Simulation summary

crystal	symmetry	system	method	result
BaSrZrSnO6	F-43m	(001) biaxial strain, ε = +2%	LDA	average volume per atom 14 Å3/atom
GaAlP2	Pmc2_1	-	PET-OMat-S (machine-learned potential)	average volume per atom 21 Å3/atom
TaNb7P8	P2/m	-	MACE-MPA-0 (machine-learned potential)	average volume per atom 16 Å3/atom
PtNi3Ge4	Pm	-	r²SCAN	DOS within ~0.2 eV of E_F 0.331 states/eV per atom